Simulation summary

Task: estimate the HISS result for a Ga dangling bond (backed by two As and one O) with Si in place of the Ga near the interface of Al2O3 on Ga-terminated GaAs(001) (0.5 Å inside GaAs from interface 2, where its bottom cation-terminated (001) surface meets Al₂O₃) (remark: one site in one model; shallow levels aren't counted).
Answer: most stable defect charge state with the Fermi energy at the valence-band maximum of GaAs 1 e and thermodynamically stable charge state at EF = E_CBM in GaAs 0.00 e

Task: estimate the hybrid DFT (HSE06) result for H_i near the interface of Al₀.₂₅Ga₀.₇₅As grown pseudomorphically on GaAs(001) (depth 5.7 Å in GaAs from interface 1, 1 As + 1 Ga neighbours for q = +1, 1 Ga for q = -1) (remark: one site in one model; shallow levels aren't counted; its depth differs with its charge).
Answer: most stable defect charge state with the Fermi energy at the valence-band maximum of GaAs 1 e and thermodynamically stable charge state at EF = E_CBM in GaAs -1 e